Pt(MeCp)Me3 adsorbed on bare RuAl(110), coverage 1.00 per nm², intact / r²SCAN+rVV10 (remark: partly dissociated, with a bond stretched by over 18%; at best metastable, as a reacted form is lower in r2SCAN+rVV10) / shortest adsorbate–surface Pt–Al distance 2.73 Å / shortest adsorbate–surface C–Al distance 2.29 Å